{"compound": "monoclinic IrPt5Ti6", "space_group": "C2/m", "method": "r²SCAN", "average Bader volume per Ti atom [Å^3]": 9.7, "average Bader volume per Ir atom [Å^3]": 21.0, "average Bader volume per Pt atom [Å^3]": 20.9}